First-principles data

formula	symmetry	case	functional	remark	result
L12 Pt3Mn	-	As-for-Mn substitution, 1 of 8 replaced	PBEsol	-	substitution energy 1.11 eV
Rh2PtIn	I4/mmm	(100) surface, 4.0 Å film	r2SCAN+SOC	-	density of states within about 0.2 eV of the Fermi level 1.380 states/eV per atom
monoclinic In2CdCu2Se5	Cm	(010) surface plane, 6.2 Å thick	HSE06	-	calculated smallest direct gap 0.487 eV
trigonal HfZnN2	P3m1	-	DD-RSH-CAM	-	calculated widest gap near the Fermi level 3.594 eV; calculated gap between filled and empty levels 3.594 eV
monoclinic Hf3Se4Te2	C2/m	2D slab, 1-layer	HSE06+D3	-	mean distance to the nearest neighbour 2.706 Å; height between the outermost atoms 3.587 Å; lattice constant a 3.828 Å; lattice constant b 19.81 Å
orthorhombic BiLuO3	Pnma	-	PBEsol	-	formation energy -2.40 eV per atom
monoclinic ZrY2CaP4	P2/m	neutral missing Y atom (site 2 of 2), periodic cell with 32 atoms	HSE06	-	density of states within about 0.4 eV of the Fermi level 0.301 states/eV per atom
hexagonal Co5W	P-62m	(10-10) surface plane, 7.5 Å thick	GAM	-	density of states within about 0.2 eV of the Fermi level 1.388 states/eV per atom; spin polarisation near the Fermi level -43.44 %; largest spin moment on one atom 1.664 μB
Ta2WMo2	Fmm2	neutral Ta vacancy (next to 4 Mo and 4 Ta), 35-atom cell, from the pure elements	BEEF-vdW	doubtful: it includes the strain energy of another functional's geometry	formation energy 3.64 eV
hexagonal GaAgV4C2	P-6m2	(11-20) surface plane, 7.2 Å thick	r2SCAN+D3(BJ)-ATM	doubtful: it includes the strain energy of another functional's geometry	surface energy 2.97 J/m²
CaZn2Al2	I4/mmm	-	optB88-vdW	-	density of states within about 0.4 eV of the Fermi level 0.350 states/eV per atom
cubic MnSb2	Pa-3	(111) surface plane, 7.5 Å thick	vdW-DF-cx	-	work function 4.50 eV
orthorhombic NbTa2K3O9	Cmmm	-	TM	-	calculated widest gap near the Fermi level 1.966 eV; calculated gap between filled and empty levels 1.966 eV
tetragonal RhFeSrAs2	I-4m2	(100) surface plane, 6.0 Å thick	r2SCAN	-	work function 3.72 eV
trigonal PtZrHfTe6	P3m1	neutral missing Zr atom, 36-atom host supercell, chemical potentials taken from the elemental phases	HSE06+D3(BJ)	doubtful: it includes the strain energy of another functional's geometry	formation energy 5.51 eV
gamma-CsPbI3	Pnma	-	r2SCAN	-	hole mass (harmonic mean over directions) 0.997 m_e
WRh	P4/mmm	(110) surface, 5.8 Å film	r2SCAN+rVV10	-	work function 4.73 eV
Pu2Pt	Pnma	(001) surface, 9.2 Å film	PBEsol	-	density of states within about 0.2 eV of the Fermi level 4.302 states/eV per atom; spin polarisation near the Fermi level 89.72 %; largest spin moment on one atom 5.139 μB
NiAs-type SnPt	P6_3/mmc	Ti-for-Pt substitution, 1 of 16 replaced	vdW-DF2	-	density of states within about 0.4 eV of the Fermi level 0.433 states/eV per atom
rhombohedral ZnLaAsN	R3m	-	PET-OMat-S (machine-learned potential)	-	shear modulus (Hill average) 21.51 GPa; Young's modulus (Hill average) 58.22 GPa; elastic constant C11 103.7 GPa; elastic constant C12 75.83 GPa; elastic constant C13 45.66 GPa; elastic constant C33 75.63 GPa
β1-ThK2F6	-	neutral missing K atom, 27-atom host supercell, chemical potentials taken from the elemental phases	SevenNet-l3i5 (machine-learned potential)	-	formation energy 5.82 eV
orthorhombic ordered In0.2Al0.8P0.4As0.6	Imm2	(100) surface plane, 6.0 Å thick	TASK	-	electron affinity 4.63 eV
tetragonal Cu3MgBa2As4	P-4m2	neutral missing Cu atom (5-fold site), 30-atom host supercell, chemical potentials taken from the elemental phases	PBEsol	-	formation energy 0.68 eV
monoclinic ordered MoVSe3.5Te0.5	Cm	Sc-for-vanadium substitution (next to 4 Se and 2 Te), 1 of 4 replaced	rVV10	-	lattice constant a 27.22 Å; lattice constant b 3.390 Å; lattice constant c 5.983 Å; mean distance from the doped site to its 6 nearest neighbours 2.716 Å; change in volume per atom 2.424 %